Computed values

compound; symmetry; system; method; remark; Mg magnetic moment at the saddle point [Bohr magnetons]; V_rel (saddle point) [Å3]; shortest Mg-Al interatomic distance at the saddle point [Å]; shortest Mg-Ti interatomic distance at the saddle point [Å]
AlTi2N; P63/mmc; interstitial magnesium (Mg_{i}) diffusion; DFT (r2SCAN); a structure wasn't relaxed in its final electronic state; 0; 16.3; 2.34; 2.77